Computed values

1. a-Si3N4 with 4.3 NH2/nm² and 4.3 NH/nm², reaction N-H* + Hf(OtBu)4 → N-Hf(OtBu)3* + tBuOH (Hf(OtBu)4 = tetrakis(tert-butoxo)hafnium) at a full inhibitor layer of acetic acid (bound by AcOH + NH2* → C2H3O2* + NH3; 4.3 per nm²), 1.16 nm² cell: r2SCAN+rVV10 (remark: not checked against measurements; from a constrained structure, not a true saddle; its edge-sharing tetrahedra may be unusually reactive; one patch of a glass that a learned potential made; the slab has a lower form) apparent activation energy relative to the separated reactants 1.56 eV, ETS(inhibited) − ETS(uninhibited), each at its best site 2.54 eV
2. fragmentation of gaseous BHF⁺ to BF⁺ and a neutral H atom: ωB97M-V//ωB97X-D3(BJ) (remark: not checked against measurements) ΔE of dissociation at 0 K 5.20 eV
3. amorphous In-Ga-Zn-O (In:Ga:Zn = 4:2:3), O atom (bonded to 1 In and 2 Ga; 2.84 Å from the defect) at interstitial H (charge -1; as H on metal; nearest metals Zn at 1.7 Å, In at 2.0 Å, Ga at 2.5 Å, Zn at 3.0 Å and In at 3.1 Å): LAK on r2SCAN geometries (remark: such values missed their lab check; a learned potential made the glass; usually not the lowest form at this charge; includes a lasting rearrangement of the glass) ¹⁷O quadrupolar coupling constant C_Q 4.78 MHz
4. amorphous In-Ga-Zn-O (In:Ga:Zn = 3:1:1), In atom (bonded to 6 O at 2.15 to 2.40 Å), defect-free, quenched sample 1: r2SCAN meta-GGA (remark: such values missed their lab check, which had only other elements; a learned potential made the glass) ¹¹⁵In quadrupolar coupling constant C_Q 160 MHz, asymmetry parameter of the nuclear quadrupole interaction 0.69
5. Si-substituted InP (F-43m, In-site dopant fraction 6.25%, dopant concentration 1.2×10²¹ cm⁻³), periodic array of neutral dopants, at the undoped r2SCAN+rVV10 lattice, no spin-orbit coupling: HSE06 on r2SCAN geometries (remark: not checked against measurements) band velocity renormalization v/v_undoped at the Fermi surface (corrected for Brillouin-zone folding) 0.96, spectral weight retained by the unfolded band at EF 74 %, Si band character at EF 7.9 %, projected weight of the undoped band on the atom to be replaced, at the Fermi surface 3.5 %
6. dissociation of adsorbed SiCl2I2 into SiCl2I* and I* on Si-terminated NiSi2(111): RPBE//rev-vdW-DF2 apparent activation energy relative to the gas-phase reactant 0.90 eV
7. cyclo-CH2CH2CH2CH2CH2CH2CH2CH adsorbed on Rh(111): r2SCAN+rVV10//rev-vdW-DF2 (remark: the same calculation in rev-vdW-DF2 missed its lab check; the slab's lower magnetic state isn't used) formation energy relative to CH4(g) and H2(g) 5.66 eV
8. bare W(110), tetrakis(dimethylamido)hafnium adsorbed on a full inhibitor layer of (diethylamino)trimethylsilane (bound by SiMe3(NEt2) → SiC7H18N* + ½ H2; 2.0 per nm²), less one molecule per cell,, 1.48 nm² cell: r2SCAN+rVV10 shortest adsorbate–surface Hf–W distance (Hf of the adsorbate, W of the surface) 3.21 Å, shortest adsorbate–surface N–W distance (N of the adsorbate, W of the surface) 2.23 Å, height of the precursor Hf atom above the topmost heavy atom of the undisturbed layer -1.6 Å, Bader charge of the adsorbate -0.29 e
9. fluorinated monoclinic HfO2(001), with 7.6 bridging F per nm², etch step HBr(g) → Br (on 1 Hf) + H (on 1 O) (HBr splitting its H-Br bond, starting over Hf and O), 1.06 nm² cell: HSE06-D3(BJ)//r2SCAN+rVV10 (remark: not checked against measurements; the surface is metastable, as it has a lower form) adsorption energy before reaction (negative if bound) -0.60 eV, reaction energy from the separated reactants to the product -1.51 eV
10. SiSiSi on Mo(321): rev-vdW-DF2 (remark: an adsorbate's atoms are at most weakly bonded to each other) q_Bader(ads) -1.03 e, Δφ on adsorption at 1.11 nm² per adsorbate 0.22 eV, highest unscaled harmonic adsorbate frequency ω_max 280 cm^-1
11. gaseous AlMeI, name: iodo(methyl)aluminium: ωB97M-V//ωB97X-D3(BJ) cation relaxation energy (E_relaxed − E_neutral geometry) -0.90 eV, ΔE_relax (anion, neutral geometry → anion geometry) -0.51 eV
12. zinc-blende Si0.5Ge0.5 (F-43m), Ni interstitial migration, an ordered alloy, path: the lowest for long-range travel, charge 0: DFT (PBEsol) (remark: not checked against measurements) lowest eigenvalue of the saddle-point elastic dipole tensor relative to the orientation-averaged ground state (positive for lattice expansion) -3.2 eV, ΔP2 (ΔP1 ≤ ΔP2 ≤ ΔP3), principal values of the saddle-point elastic dipole minus the orientation-averaged ground-state dipole, positive = expansive -3.2 eV, maximum eigenvalue of the elastic dipole difference P_saddle − ⟨Pgs⟩, with ⟨ ⟩ the average over orientations (positive = expansive) 1.3 eV
13. tetragonal (P42/nmc) phase of ZrO2 doped with Zn on 9.38% of cation sites, with 4.69% of the O sites vacant for charge compensation, stress-free, one quasi-random Zr29Zn3O61 cell: DFT-LDA (remark: not checked against measurements; the tetragonal cell is distorted, and is tetragonal only on average) direction-averaged optical permittivity 5.37
14. the aqueous conversion of [Ta(C4H5NO4)(OH)3] (octahedral, singlet, ligand bound by 1 amine N and 2 carboxyl O) to [Ta(C4H5NO4)(OH)3(H2O)] (pentagonal bipyramidal, singlet, ligand bound by 1 amine N and 2 carboxyl O), balanced by liquid water; ligand, in any protonation state: iminodiacetate: ωB97M-V/SMD//B3LYP-D4 with 12 explicit outer waters and a learned potential's vibrations (remark: not checked against measurements; unsure by about 10 kJ/mol) standard Gibbs free energy change at 25 °C 9.0 kJ/mol
15. gaseous W(NEtMe)6: PBE0-D3(BJ) dipole moment 0.16 D, HOMO energy level -5.52 eV, theoretical E_LUMO − E_HOMO 4.37 eV, zero-point vibrational energy 1756.0 kJ/mol, standard absolute molar entropy, 298 K 853 J/(mol K), strongest infrared absorption peak, harmonic wavenumber 2978 cm^-1
16. clean Cu(111), reaction TaCl5 → TaCl4* + Cl* at a full inhibitor layer of butanethiol (bound by BuSH → C4H9S* + ½ H2; 6.1 per nm²), less one molecule per cell,, 1.48 nm² cell, gas at 10 Pa: transition-state theory on rev-vdW-DF2//r2SCAN+rVV10 (remark: not checked against measurements; the product can fall back, so it assumes a further step that takes 1 s; with estimated vibrations) log10(r_net / s⁻¹) per site at 250 °C, competing reactions neglected -18.7, log10(r_net / s⁻¹) per site at 400 °C, competing reactions neglected -17.3, log10(r_net / s⁻¹) per site at 550 °C, competing reactions neglected -16.5